Computed values

With HSE06 hybrid DFT, we obtain for a carbon atom occupying a nitrogen lattice site in Ti3ZnN (space group Cmcm) (1 in 6) a mean density of states in a window of roughly ±0.4 eV centred on EF of 0.457 states/eV per atom. With DFT-LDA, we obtain for triclinic IrTe2 (space group P-1) a mean density of states in a window of roughly ±0.4 eV centred on EF of 0.439 states/eV per atom. Calculations on a platinum atom occupying a palladium lattice site in TaPd (space group P4/nmm) (1 in 16) with GGA-PBEsol yield a mean density of states in a window of roughly ±0.4 eV centred on EF of 0.596 states/eV per atom. With r2SCAN meta-GGA, we obtain for a silver atom occupying a copper lattice site (site 1 of 3) in CoCu6 (space group R-3m) (16.7% Ag) a mean density of states in a window of roughly ±0.4 eV centred on EF of 0.392 states/eV per atom, a near-EF spin polarization of -30.19 %, a M_tot per cell of 1.841 μB and a maximum local spin moment of 1.922 μB.